DFT results

## platinum (Pt) (Fm-3m), extrinsic stacking fault (ESF) on (111)
r2SCAN results
remark: rough
expansion normal to the fault: 0.08 Å

## generalized stacking fault at half of the 1/6[11-2] displacement on (111) in a random fcc Ag0.75Mg0.25 alloy, without segregation
r2SCAN results
remark: rough
expansion normal to the fault: 0.07 Å